Q: What does DFT-r2SCAN give for YbAgRuSi2 (#22)?
A: The mean bond length at the Ru site for 4-fold coordination is 2.461 Å and the mean bond length at the Ag site for 4-fold coordination is 2.461 Å.